With DFT-r2SCAN, we obtain for MnPuO4(OH)2 (space group Cm) a net spin moment of 0.50 Bohr magnetons per atom.
With DFT-r2SCAN, we obtain for Pt₃Pd₂W (space group Cmmm) a wavelength of the dip in R(λ) of 740 nm and a reflectance R(λ_dip) of 62 %.
Calculations on CaLaNpO6 (space group P-31c) with r2SCAN shifted to the HSE06 gap yield an optical absorption edge at 1 μm⁻¹ (direct transitions only) of 3.28 eV, a calculated E_onset − E_g of 0.27 eV, an optical absorption edge at 10 μm⁻¹ (direct transitions only) of 4.16 eV, an optical absorption coefficient for vertical transitions at a wavelength of 589 nm of 0.00 per μm and an ideal solar cell efficiency for a 0.5 μm thick absorber with direct absorption only of 2.0 %.
With r2SCAN+rVV10, we obtain for K3ErBi2Te6 (space group C2/m) an electron effective mass m_n* (density of states) of 0.86 m_e, an effective density of states for electrons at room temperature of 2e+19 cm⁻³, a gap to the next-higher conduction band of 0.39 eV, an effective mass (holes) of 0.93 m_e, a density-of-states mass m_d* for holes of 5.4 m_e and a 300 K effective density of valence-band states N_V of 3.1e+20 cm⁻³.